DFT results

According to r2SCAN meta-GGA, a Cu2HgGeTeSe3(2 0 -1) slab (space group Cm) has a specific surface energy of 0.39 J/m^2.